Simulation summary

With r2SCAN+rVV10, we obtain for Ba2O6SrTe [R-3] a mean atomic volume of 15.7 Å³/atom.
With r²SCAN, we obtain for Mo2Ir6B (molybdenum iridium boride) [P-3m1] a calculated density of 18.11 g/cm^3, an energy above the lowest-energy combination of other phases of 229 meV atom⁻¹, a cohesive energy (E_coh) of 6.82 eV atom⁻¹ and a N(EF) of 1.00 per eV per atom.
With r2SCAN with independent particles and G0W0's gap, we obtain for claudetite II (As2O3) an ε∞ (IPA) of 3.35, a νd of 40.2, a polarization-dependent absorption edge shift of 0.08 eV and an optical absorption coefficient α at 230 nm of 0.00 per μm.
With the Bethe-Salpeter equation (on r2SCAN's bands, from G0W0's gap), we obtain for AsBF7Rb [R3] (gap: G0W0) a calculated E_opt (lowest bright exciton, QP gap from G0W0) of 8.16 eV.